{"compound": "La3RhNi2Sn3", "space_group": "P-62m", "system": "(10-10) surface, 12.8 Å film", "method": "HISS", "work function [eV]": 2.66}
{"compound": "Sc3Rh2", "system": "film with its surfaces parallel to the (0001) planes, ca. 11 Å thick, outermost scandium exchanged for hafnium", "method": "HSE06", "work function [eV]": 2.97}
{"compound": "tetragonal MoCoGa", "space_group": "I4mm", "system": "(110) surface plane, 13.7-Å-thick slab", "method": "vdW-DF2", "remark": "doubtful", "work function [eV]": 4.75}
{"compound": "GdPt2In", "space_group": "P63/mmc", "system": "(10-10) surface, 7.9 Å film", "method": "r²SCAN", "work function [eV]": 3.83}